Computed values

Compound & Space group & Case & Functional & Remark & Result \\
\hline
cubic SnCr4S8 (001) & #216 & 10.0 Å thick & PBEsol & - & vacuum work function 4.99 eV \\
cubic SnHfMg4O8 & #216 & - & HSE06 & - & theoretical largest energy gap near the Fermi level 4.395 eV; theoretical E_LUMO − E_HOMO 4.395 eV \\
monoclinic VZrTe4 & #10 & free-standing 2D crystal, 1-layer & r2SCAN+rVV10 & doubtful & average DOS within approximately ±0.2 eV of the Fermi level 0.362 states/eV per atom; spin polarisation near the Fermi level 49.67 % \\
monoclinic Pt3SeS5 & #8 & free-standing 2D crystal, layer count 2 & HSE06+D3 & doubtful & electron effective mass 0.36 m_0 \\
KZnP & P63/mmc & (11-20) surface, 8.1 Å film & HSE06 & - & average nearest-neighbour interatomic distance 2.565 Å; film thickness measured between the outermost atomic centers 6.926 Å; minimum nearest-neighbour distance 2.198 Å \\
monoclinic GaSr2SbP (010) & #11 & 4.4 Å thick & HSE06 & doubtful: it includes the strain energy of another functional's geometry & surface energy σ 0.63 J/m^2 \\
triclinic Ga4Cu7Au3 & #2 & neutral Cu vacancy (VCu) (next to 1 Au, 6 Cu and 4 Ga), 28 atoms/cell & PBEsol & - & average DOS within approximately ±0.4 eV of the Fermi level 0.301 states/eV per atom \\
orthorhombic IrV5 (100) & #65 & 8.5 Å thick & HSE06 & - & average DOS within approximately ±0.2 eV of the Fermi level 0.672 states/eV per atom \\